First-principles data

CH3OH adsorbed on the MeCp-precovered Rh(211) surface (1.7 MeCp/nm²) (simulation cell of 1.78 nm² in the surface plane) was studied in optB88-vdW//rev-vdW-DF2 (remark: the same calculation in rev-vdW-DF2 missed its lab check on clean surfaces; the layer has a lower arrangement that the search missed; the clean surface's cell may differ in width), where its ΔE_ads relative to the clean surface (positive = weaker adsorption) equals -0.01 eV.
Within optB88-vdW//rev-vdW-DF2, HI adsorbed on the Ru(0001) surface with 1.9 preadsorbed EtCp ligands per nm² (simulation cell of 1.59 nm² in the surface plane) (remark: the same calculation in rev-vdW-DF2 missed its lab check on clean surfaces; an adsorbed state may be short-lived; the clean surface's cell may differ in width) is found to have a ΔE_ads relative to the clean surface (positive = weaker adsorption) of 0.09 eV.